With DFT (r2SCAN), we obtain for MgCr2Se4 (space group Fd-3m) an electric field gradient Vzz at Mg of 0.00 ×10²¹ V/m², an electric field gradient Vzz at Cr of -0.95 ×10²¹ V/m², an EFG asymmetry parameter η at the Cr site of 0.00, a magnitude of e²qQ/h at the Cr site of 3.44 MHz, a highest-frequency Cr NQR line of 1.72 MHz and an electric field gradient Vzz at Se of -0.89 ×10²¹ V/m².